First-principles data

At the HSE06 level, RbKMn2F6 (space group I-42m) (remark: not the ground state; doubtful: it includes the strain energy of another functional's geometry) shows a mixing energy relative to KMnF3 and RbMnF3 in the I4/mcm structure of 1.450 meV/atom.